Computed values

Si3C5, sheet by PBEsol+D3(BJ) (remark: doubtful) -> electron affinity 4.33 eV
indium lead iodide In4PbI6 in Pbam by MACE-MPA-0 (machine-learned potential) -> mean atomic volume 41.6 A^3/atom